[r2SCAN + SOC] CsCa(CO3)F (space group P-62m, hexagonal), n-type carriers: Seebeck coefficient at 300 K (doping 1e+21 per cm³) = -8 μV/K
[HSE06 + SOC] zirconium nickel arsenide (Zr2NiAs2) (space group P6_3/mmc, hexagonal), positive charge carriers (holes): Seebeck coefficient at 300 K (doping 1e+21 per cm³) = -3 μV/K
[HSE06 + SOC] Y2(SO4)3 (space group R-3c, rhombohedral), n-type carriers (remark: The electrons are so heavy that they may hop rather than move in bands, which the calculation assumes): Seebeck coefficient at 300 K (doping 1e+18 per cm³) = -659 μV/K, Seebeck coefficient at 300 K (doping 1e+19 per cm³) = -462 μV/K, Seebeck coefficient at 300 K (doping 1e+20 per cm³) = -273 μV/K
[r2SCAN + SOC] La3CuSiS7 (space group P6_3, hexagonal), n-type carriers: Seebeck coefficient at 300 K (doping 1e+21 per cm³) = -17 μV/K
[HSE06 + SOC] Zn3BeTe4 (space group I-42m), electrons: Seebeck coefficient at 300 K (doping 1e+18 per cm³) = -466 μV/K, Seebeck coefficient at 300 K (doping 1e+19 per cm³) = -283 μV/K, Seebeck coefficient at 300 K (doping 1e+20 per cm³) = -145 μV/K, Seebeck coefficient at 300 K (doping 1e+21 per cm³) = -58 μV/K
[HSE06 + SOC] hibonite (CaAl12O19), positive charge carriers (holes): Seebeck coefficient at 300 K (doping 1e+18 per cm³) = 566 μV/K, Seebeck coefficient at 300 K (doping 1e+19 per cm³) = 368 μV/K, Seebeck coefficient at 300 K (doping 1e+20 per cm³) = 171 μV/K, Seebeck coefficient at 300 K (doping 1e+21 per cm³) = 14 μV/K
[HSE06 + SOC] silver gold aluminum oxide (AgAuAl2O4) (space group P-6m2, hexagonal), n-type carriers: Seebeck coefficient at 300 K (doping 1e+21 per cm³) = -24 μV/K
[HSE06 + SOC] AgRhS2 (space group P21/m), holes: Seebeck coefficient at 300 K (doping 1e+18 per cm³) = 700 μV/K, Seebeck coefficient at 300 K (doping 1e+19 per cm³) = 502 μV/K, Seebeck coefficient at 300 K (doping 1e+20 per cm³) = 303 μV/K, Seebeck coefficient at 300 K (doping 1e+21 per cm³) = 111 μV/K
[HSE06 + SOC] BaMg3Sn2 intermetallic (space group C2/m, monoclinic), n-type carriers: Seebeck coefficient at 300 K (doping 1e+21 per cm³) = -9 μV/K
[HSE06 + SOC] L21 Fe2NbAl, positive charge carriers (holes): Seebeck coefficient at 300 K (doping 1e+18 per cm³) = 430 μV/K, Seebeck coefficient at 300 K (doping 1e+19 per cm³) = 240 μV/K, Seebeck coefficient at 300 K (doping 1e+20 per cm³) = 100 μV/K, Seebeck coefficient at 300 K (doping 1e+21 per cm³) = 40 μV/K
[r2SCAN + SOC] CaRhIn4 intermetallic (space group Pmma, orthorhombic), positive charge carriers (holes) (remark: The undoped crystal's own electrons and holes change the coefficient by 10 μV/K or more up to 10²⁰ per cm³ at 300 K, up to 10²¹ at 600 K and up to 10²¹ at 900 K, and the second set's often at heavier doping and lower temperature too. Those values hang on the overlap, and on giving electrons and holes the same relaxation time. HSE06 gives these bands no gap): Seebeck coefficient at 300 K (doping 1e+18 per cm³) = 1 μV/K, Seebeck coefficient at 300 K (doping 1e+19 per cm³) = 1 μV/K, Seebeck coefficient at 300 K (doping 1e+20 per cm³) = 1 μV/K, Seebeck coefficient at 300 K (doping 1e+21 per cm³) = 1 μV/K
[HSE06 + SOC] lanthanum telluride (LaTe2) (space group Pma2, orthorhombic), n-type carriers: Seebeck coefficient at 300 K (doping 1e+21 per cm³) = -33 μV/K
[HSE06 + SOC] copper tin oxide (Cu2SnO3) (space group Imm2, orthorhombic), n-type carriers: Seebeck coefficient at 300 K (doping 1e+18 per cm³) = -13 μV/K, Seebeck coefficient at 300 K (doping 1e+19 per cm³) = -15 μV/K, Seebeck coefficient at 300 K (doping 1e+20 per cm³) = -32 μV/K, Seebeck coefficient at 300 K (doping 1e+21 per cm³) = -16 μV/K
[HSE06 + SOC] Sr5Si2N6 (space group C2/c, monoclinic), positive charge carriers (holes): Seebeck coefficient at 300 K (doping 1e+21 per cm³) = 62 μV/K
[r2SCAN + SOC] tantalum sulfide (Ta3S2) (space group Aem2, orthorhombic), positive charge carriers (holes) (remark: The undoped crystal's own electrons and holes change the coefficient by 10 μV/K or more up to 10²⁰ per cm³ at 300 K, up to 10²⁰ at 600 K and up to 10²¹ at 900 K, and the second set's often at heavier doping and lower temperature too. Those values hang on the overlap, and on giving electrons and holes the same relaxation time. r2SCAN can close a real gap): Seebeck coefficient at 300 K (doping 1e+18 per cm³) = 6 μV/K
[HSE06 + SOC] BiTeSe3 (space group P21/m), holes: Seebeck coefficient at 300 K (doping 1e+18 per cm³) = 1 μV/K, Seebeck coefficient at 300 K (doping 1e+19 per cm³) = 1 μV/K, Seebeck coefficient at 300 K (doping 1e+20 per cm³) = 1 μV/K, Seebeck coefficient at 300 K (doping 1e+21 per cm³) = 5 μV/K
[HSE06 + SOC] lead titanium oxide (Pb3Ti2O7) (space group I4/mmm, tetragonal), n-type carriers: Seebeck coefficient at 300 K (doping 1e+18 per cm³) = -565 μV/K, Seebeck coefficient at 300 K (doping 1e+19 per cm³) = -366 μV/K, Seebeck coefficient at 300 K (doping 1e+20 per cm³) = -170 μV/K, Seebeck coefficient at 300 K (doping 1e+21 per cm³) = -48 μV/K
[HSE06 + SOC] double perovskite Ca2GaTaO6, positive charge carriers (holes) (remark: The holes are so heavy that they may hop rather than move in bands, which the calculation assumes): Seebeck coefficient at 300 K (doping 1e+18 per cm³) = 781 μV/K, Seebeck coefficient at 300 K (doping 1e+19 per cm³) = 583 μV/K, Seebeck coefficient at 300 K (doping 1e+20 per cm³) = 386 μV/K, Seebeck coefficient at 300 K (doping 1e+21 per cm³) = 197 μV/K
[HSE06 + SOC] BaSiO3 (space group C2/c, monoclinic), positive charge carriers (holes) (remark: The holes are so heavy that they may hop rather than move in bands, which the calculation assumes): Seebeck coefficient at 300 K (doping 1e+21 per cm³) = 137 μV/K
[r2SCAN + SOC] Sc2GeS4 (space group Pnma, orthorhombic), positive charge carriers (holes): Seebeck coefficient at 300 K (doping 1e+21 per cm³) = 29 μV/K
[HSE06 + SOC] Ba3Sr3Sb2N2 (space group P6_3/mmc, hexagonal), n-type carriers: Seebeck coefficient at 300 K (doping 1e+21 per cm³) = -40 μV/K
[r2SCAN + SOC] Ba7Cl2F12 (space group P-6, hexagonal), n-type carriers: Seebeck coefficient at 300 K (doping 1e+21 per cm³) = -8 μV/K
[HSE06 + SOC] barium yttrium oxide (BaY2O4) (space group Pnma, orthorhombic), n-type carriers: Seebeck coefficient at 300 K (doping 1e+21 per cm³) = -19 μV/K
[r2SCAN + SOC] trigonal Ge2Sb2Te5, n-type carriers (remark: The undoped crystal's own electrons and holes change the coefficient by 10 μV/K or more up to 10¹⁹ per cm³ at 300 K, up to 10²⁰ at 600 K and up to 10²¹ at 900 K, and the second set's often at heavier doping and lower temperature too. Those values, of which some even have their sign reversed, hang on the gap, and on giving electrons and holes the same relaxation time. r2SCAN usually makes a gap too narrow): Seebeck coefficient at 300 K (doping 1e+21 per cm³) = -47 μV/K